DFT results

Hf3Co4Si4 in Immm, No. 71, neutral Co on the Hf site (CoHf) (6-fold site), 33-site supercell by DFT-LDA -> mean density of states in a window of roughly ±0.4 eV centred on EF 0.710 states/eV per atom, spin polarisation near the Fermi level -2.33 %, total spin moment per cell 0.889 μB, maximum site-projected spin moment 0.635 μB
TaVCrC2 in R3m, No. 160 by PET-OMat-S (machine-learned potential) -> bulk modulus 245 GPa
Ni3Bi2Se2 in I2_13, No. 199, S on the Se site (SSe), substituted fraction x = 1/8 by r²SCAN -> ΔE_sub -0.37 eV
MgLa2Cu2 in P4/mbm, No. 127, neutral Cu on the Mg site (CuMg), vs. pure elements, 30 atoms/cell by PET-OMAD-S (machine-learned potential) (remark: doubtful: it relaxed to a cell whose proportions differ from the given one's by over 8%) -> E_f 0.53 eV
ordered Ba0.5Ca0.5B2F8 in C2/m, No. 12 by rev-vdW-DF2 (remark: doubtful) -> harmonic mean of the directional hole effective masses 5.794 m_0
W7Ag in Cmmm, No. 65, (010) face, thickness t = 11.1 Å by GGA-PBEsol -> specific surface energy 3.14 J/m^2
In in I4/mmm, Au substituting for In, 1 in 32 by GGA-PBEsol -> mean density of states in a window of roughly ±0.4 eV centred on EF 0.432 states/eV per atom
HfMoSn2Se8 in C2/m, No. 12, 2D sheet, 1L nanosheet by HSE (remark: not the ground state; doubtful: it includes the strain energy of another functional's geometry) -> E_form -0.63 eV atom⁻¹
aluminum antimonide (AlSb) in F-43m, No. 216, Br on the Sb site (BrSb), substituted fraction x = 1/16 by GGA-PBEsol (remark: doubtful) -> ΔE_sub 1.44 eV
In2GaPAs2 in Pm, No. 6, Ge on the As site (GeAs) (site 4 of 4), substituted fraction x = 1/8 by PET-OMat-S (machine-learned potential) -> ΔE_sub 1.11 eV
ordered BaMnAl0.5In2.5 in I4/mmm, No. 139 by PET-OMat-S (machine-learned potential) (remark: not the ground state) -> Voigt–Reuss–Hill shear modulus 32.50 GPa, Hill Young's modulus EH 79.95 GPa, maximum zone-centre phonon frequency ω_max of the modelled cell 357.3 cm^-1, mixing energy relative to BaMnAl3 and BaMnIn3 in the Pm-3m structure 13.56 meV/atom, ν_VRH 0.230, polycrystalline P-wave velocity 3.858 km s⁻¹
Ni7As2Te in I4/mmm, No. 139 by r²SCAN -> mean density of states in a window of roughly ±0.2 eV centred on EF 0.672 states/eV per atom
HgSb2Se2Cl2 in C2/m, No. 12 by r²SCAN -> E_form -0.50 eV atom⁻¹
ordered Ga0.75Al0.25P0.75Sb0.25 in Pmm2, No. 25, neutral P self-interstitial (P_i), 32-site supercell by DFT-LDA -> computed maximum bandgap in the neighbourhood of the Fermi energy 0.650 eV, computed HOMO-LUMO gap 0.000 eV
ordered Y2Si1.5Ge1.5 in Cm, No. 8 by r²SCAN -> average distance from Ge to its 8 nearest neighbors 2.913 Å, average distance from Si to its 8 nearest neighbors 2.861 Å
YFBr2 in Immm by HSE06+D3 -> lattice parameter a 4.112 Å, b 4.312 Å, lattice parameter c 13.35 Å, theoretical density 3.755 g cm⁻³, nearest-neighbor distance averaged over all atoms 2.481 Å, average spacing between adjacent layers 6.677 Å
Ti2NbPd in P4/mmm, (110) surface, 4.5 Å film by r2SCAN+SOC (remark: doubtful: it includes the strain energy of another functional's geometry) -> specific surface energy 2.05 J/m^2
Rh4NiIn5 in P4/mmm, No. 123 by r²SCAN -> mean density of states in a window of roughly ±0.2 eV centred on EF 0.422 states/eV per atom
ordered Mg0.5Hg0.5Se in I-42d, No. 122, Ga on the Mg site (GaMg), substituted fraction x = 1/10 by r²SCAN -> ΔE_sub 2.10 eV
YSc2InN4 in Cmmm, No. 65 by r²SCAN -> lattice parameter a 6.509 Å, b 9.366 Å, lattice parameter c 3.295 Å
LiZrMn2Se6 in P-3m1, neutral Zr interstitial, 30-atom cell by r²SCAN -> mean density of states in a window of roughly ±0.4 eV centred on EF 0.358 states/eV per atom, spin polarisation near the Fermi level 72.77 %, total spin moment per cell 24.07 μB, maximum site-projected spin moment 4.217 μB
Yb3Pt4 in R-3, neutral Pt vacancy (site 1 of 3), 28-atom cell, Yb-rich by r²SCAN (remark: doubtful) -> E_f -0.54 eV
Ca2IrPd3Sn4 in P-4m2, No. 115, Pb on the Sn site (PbSn) (site 1 of 3), substituted fraction x = 1/16 by HSE -> mean density of states in a window of roughly ±0.4 eV centred on EF 0.368 states/eV per atom
B-type scandia in C2/m, No. 12, Cd on the Sc site (CdSc) (site 2 of 3), substituted fraction x = 1/18 by r²SCAN -> ΔE_sub 8.45 eV